Computed values

## MoZrSi (Pnma)
r2SCAN results
remark: metallic, and in good metals electrons carry most of the heat
Wiedemann–Franz electronic thermal conductivity at 300 K: 18 W m-1 K-1
B/G: 1.75
longitudinal wave speed c_L: 6.84 km/s
transverse acoustic velocity: 3.90 km/s
Debye sound velocity v_D: 4.33 km/s
Debye temperature θ_D: 503 K
amorphous limit of the lattice thermal conductivity: 1.2 W m-1 K-1

## AlLa₂SrO (P4/mmm)
r2SCAN+rVV10 results
remark: metallic, and in good metals electrons carry most of the heat
PBEsol Wiedemann-Franz electronic thermal conductivity κ_el at 300 K: 23 W m-1 K-1
B/G: 1.53
longitudinal wave speed c_L: 4.74 km/s
transverse acoustic velocity: 2.80 km/s
Debye sound velocity v_D: 3.10 km/s
Debye temperature θ_D: 313 K
amorphous limit of the lattice thermal conductivity: 0.66 W m-1 K-1

## Li2BaMg2Ge2 (R-3m)
r2SCAN results
remark: metallic, and in good metals electrons carry most of the heat
PBEsol Wiedemann-Franz electronic thermal conductivity κ_el at 300 K: 10 W m-1 K-1
B/G: 1.22
longitudinal wave speed c_L: 4.86 km/s
transverse acoustic velocity: 3.04 km/s
Debye sound velocity v_D: 3.35 km/s
Debye temperature θ_D: 352 K
amorphous limit of the lattice thermal conductivity: 0.76 W m-1 K-1

## AgMg₂Sc₂ (I4/mmm)
r2SCAN results
remark: metallic, and in good metals electrons carry most of the heat
Wiedemann–Franz electronic thermal conductivity at 300 K: 24 W m-1 K-1
B/G: 1.81
longitudinal wave speed c_L: 5.15 km/s
transverse acoustic velocity: 2.91 km/s
Debye sound velocity v_D: 3.23 km/s
Debye temperature θ_D: 344 K
amorphous limit of the lattice thermal conductivity: 0.78 W m-1 K-1

## Y3Se2S2 (C2/m)
r2SCAN+rVV10 results
remark: metallic, and in good metals electrons carry most of the heat
PBEsol Wiedemann-Franz electronic thermal conductivity κ_el at 300 K: 21 W m-1 K-1
B/G: 1.54
longitudinal wave speed c_L: 4.83 km/s
transverse acoustic velocity: 2.85 km/s
Debye sound velocity v_D: 3.15 km/s
Debye temperature θ_D: 318 K
amorphous limit of the lattice thermal conductivity: 0.67 W m-1 K-1

## CoTmSi₂ (Cmcm)
r2SCAN results
remark: metallic, and in good metals electrons carry most of the heat
Wiedemann–Franz electronic thermal conductivity at 300 K: 35 W m-1 K-1
B/G: 2.18
longitudinal wave speed c_L: 5.43 km/s
transverse acoustic velocity: 2.90 km/s
Debye sound velocity v_D: 3.24 km/s
Debye temperature θ_D: 386 K
amorphous limit of the lattice thermal conductivity: 1.0 W m-1 K-1

## PdCd (P4/mmm)
r2SCAN results
remark: metallic, and in good metals electrons carry most of the heat
Wiedemann–Franz electronic thermal conductivity at 300 K: 220 W m-1 K-1
B/G: 2.77
longitudinal wave speed c_L: 4.21 km/s
transverse acoustic velocity: 2.08 km/s
Debye sound velocity v_D: 2.33 km/s
Debye temperature θ_D: 271 K
amorphous limit of the lattice thermal conductivity: 0.71 W m-1 K-1

## Zn₃MgSc₂ (P-3m1)
r2SCAN results
remark: metallic, and in good metals electrons carry most of the heat
Wiedemann–Franz electronic thermal conductivity at 300 K: 23 W m-1 K-1
B/G: 1.61
longitudinal wave speed c_L: 5.36 km/s
transverse acoustic velocity: 3.12 km/s
Debye sound velocity v_D: 3.46 km/s
Debye temperature θ_D: 394 K
amorphous limit of the lattice thermal conductivity: 0.94 W m-1 K-1